First-principles data

Formula & Case & Functional & Density of states within about 0.4 eV of the Fermi level [states/eV per atom] \\
\hline
rhombohedral GeSb$_{2}$Te$_{4}$ & neutral Sb on the Te site (next to 3 Ge and 3 Te), 28-site supercell & optB88-vdW & 0.470 \\